{"formula": "S/Ir(100) with 0.9 S atoms nm⁻² adsorbed on the originally clean surface", "case": "A = 1.18 nm² per surface cell", "xc": "r²SCAN+rVV10", "⟨q_Bader⟩ before modification, surface Ir sites taking up 1 added S [e]": -0.06, "Q_Bader (mean, after modification) of surface Ir bonded to 1 added S [e]": 0.03, "initial mean bond distance to back-bonded Ir neighbours, intact bonds, for surface Ir that takes up 1 added S [Å]": 2.673, "average length of the unbroken Ir–Ir back bonds after surface modification, for surface Ir atoms with 1 added S attached [Å]": 2.697}
{"formula": "initially clean Ge(100)-p(2×2) with buckled dimers after adsorption of 12.5 N atoms per nm²", "case": "A = 1.28 nm² per surface cell", "xc": "r²SCAN+rVV10", "remark": "a rebuilt layer, which a real surface needn't reach", "⟨q_Bader⟩ before modification, lifted surface Ge bonded to 2 added N [e]": 0.03, "mean Bader charge on the modified surface, lifted Ge bonded to 2 added N [e]": 0.98}
{"formula": "initially adsorbate-free CoSi2(111) with an outermost Si-Co-Si trilayer, bearing 16.4 adsorbed N atoms per nm²", "case": "A = 1.10 nm² per surface cell", "xc": "r²SCAN+rVV10", "remark": "a rebuilt layer, which a real surface needn't reach; r2SCAN+rVV10's magnetism here may be an artefact", "⟨q_Bader⟩ before modification, surface Si sites taking up 3 added N [e]": 0.43, "Q_Bader (mean, after modification) of surface Si bonded to 3 added N [e]": 2.44, "mean d(Si–Co) of intact back bonds, pre-modification, surface Si receiving 3 added N [Å]": 2.263, "mean d(Si–Co) of intact back bonds, post-modification, surface Si with 3 added N [Å]": 2.293}
{"formula": "Si(111), with one H on each top Si atom, after adsorbing 1.7 HCl per nm²", "case": "1.15 nm² cell", "xc": "r²SCAN+rVV10", "remark": "a rebuilt layer, which a real surface needn't reach", "⟨q_Bader⟩ before modification, surface Si sites taking up 1 added H [e]": -0.01, "initial mean bond distance to back-bonded Si neighbours, intact bonds, for surface Si that takes up 1 added H [Å]": 2.348, "average length of the unbroken Si–Si back bonds after surface modification, for surface Si atoms with 1 added H attached [Å]": 2.325}